| Compound | Space group | Method | Hole eff. mass (directional harmonic avg.) [m0] |
|---|---|---|---|
| PbZn3O4 | P-4m2 | r²SCAN | 1.536 |
| triclinic W₄Se₃S₃Te₂ | P1, no. 1 | r2SCAN+rVV10 | 0.870 |